LDA predicts that CaZn2Al2 (I4/mmm) has a bulk modulus of 74 GPa.
PET-OMAD-S (machine-learned potential) gives Ti₂PtCuAl₂ (P6̄m2, no. 187) a bulk modulus of 145 GPa.
GGA-PBEsol gives InAl₄P₅ (Cm, no. 8) a bulk modulus of 83 GPa.
r²SCAN gives Fe₂SiGe (P4/mmm, no. 123) a bulk modulus of 238 GPa.
PET-OMat-S (machine-learned potential) predicts that Ta3Si5Ge (C2) has a bulk modulus of 175 GPa.
HSE gives Sr₂Au₃Zn₄Sn (P4̄m2, no. 115) a bulk modulus of 57 GPa.
PET-OMat-S (machine-learned potential) predicts that Al₂GeTe (I4̄2d, no. 122) has a bulk modulus of 47 GPa.
PET-OMat-S (machine-learned potential) gives LaY₄Al₅ (P4/mmm, no. 123) a bulk modulus of 61 GPa.
SevenNet-l3i5 (machine-learned potential) predicts that Pb2RuBiO6 (P21/c) (remark: not the ground state) has a bulk modulus of 119 GPa.
r²SCAN gives rhombohedral PbZrO₃ (R3c, no. 161) (remark: doubtful: two programs disagree under PBEsol) a bulk modulus of 93 GPa. When PbZrO3 (Pbam) is measured, the bulk modulus is 102 GPa.
MACE-MPA-0 (machine-learned potential) gives MnSn₄TeSe₄ (I4/m, no. 87) a bulk modulus of 36 GPa.
GGA-PBEsol gives SrPtH₄ (Immm, no. 71) a bulk modulus of 44 GPa.